* Cu2B2SSe3 (space group C2, no. 5), C2 order with 42% unlike pairs: DFT-HSE06 formation energy from the elements -0.29 eV per atom